First-principles data

Crystal  Symmetry  System  Method  Remark  Result
Al2GeSe  I-42d  Se interstitial  hybrid DFT (HSE06)  further charges may be stable  charge-state transition level (0/-2) referenced to the VBM 1.69 eV; charge-state transition level (0/-2) under the CBM 0.12 eV
S3SiTl2  P-1  missing Si atom  hybrid DFT (HSE06)  -  charge-state transition level (+2/0) referenced to the VBM 0.38 eV; charge-state transition level (+2/0) under the CBM 2.26 eV; charge-state transition level (0/-2) referenced to the VBM 1.46 eV; charge-state transition level (0/-2) under the CBM 1.18 eV; charge-state transition level (-2/-4) referenced to the VBM 1.81 eV; charge-state transition level (-2/-4) under the CBM 0.83 eV
Ba2Ge2Te5  Pna21  N on Te's site, site 4a at 0.06 0.68 0.95  r2SCAN+rVV10 with HSE06 band edges  -  acceptor ionization energy (0/-1) 0.09 eV; charge-state transition level (0/-1) under the CBM 1.26 eV
ordered In0.875Ga0.125P  F-43m  O at the P position, on the 16e position, fractional coordinates 0.88, 0.88, 0.88  hybrid DFT (HSE06)  -  charge-state transition level (+1/0) referenced to the VBM 1.22 eV; donor ionization energy (+1/0) 0.19 eV
titanite-type CaGe2O5  C2/c  Ge antisite on the Ca site  r2SCAN with HSE06 band edges  further charges may be stable  charge-state transition level (+2/0) referenced to the VBM 1.76 eV; charge-state transition level (+2/0) under the CBM 2.86 eV
half-Heusler PdSbSc  -  Se at the Sb position  hybrid DFT (HSE06)  further charges may be stable  charge-state transition level (+1/0) referenced to the VBM 0.44 eV; donor ionization energy (+1/0) 0.03 eV
antipolar orthorhombic zirconium(IV) oxide  -  Li interstitial  r2SCAN with HSE06 band edges  further charges may be stable  charge-state transition level (+1/0) referenced to the VBM 4.91 eV; donor ionization energy (+1/0) 0.46 eV
Bi2MgSe4  R-3m  Li on Mg's site  r2SCAN+rVV10 with HSE06 band edges  -  acceptor ionization energy (0/-1) 0.01 eV; charge-state transition level (0/-1) under the CBM 1.19 eV
Ac2BiRb3S6  C2/m  Pb at the Bi position  r2SCAN+rVV10 with HSE06 band edges  -  acceptor ionization energy (0/-1) 0.94 eV; charge-state transition level (0/-1) under the CBM 2.82 eV
Suzuki phase CdCl8Na6  -  missing Cd atom  r2SCAN with HSE06 band edges  -  charge-state transition level (-1/-2) referenced to the VBM 2.85 eV; charge-state transition level (-1/-2) under the CBM 2.74 eV
BBaBiS4  C2/m  missing B atom  hybrid DFT (HSE06)  further charges may be stable  charge-state transition level (+3/+1) referenced to the VBM 1.07 eV; charge-state transition level (+3/+1) under the CBM 1.71 eV; charge-state transition level (+1/-1) referenced to the VBM 1.71 eV; charge-state transition level (+1/-1) under the CBM 1.08 eV; charge-state transition level (-1/-3) referenced to the VBM 1.89 eV; charge-state transition level (-1/-3) under the CBM 0.90 eV
lead zirconate titanate 50/50  P4mm  H interstitial  hybrid DFT (HSE06)  -  charge-state transition level (+1/0) referenced to the VBM 2.96 eV; donor ionization energy (+1/0) 0.51 eV; acceptor ionization energy (0/-1) 3.47 eV; charge-state transition level (0/-1) under the CBM 0.00 eV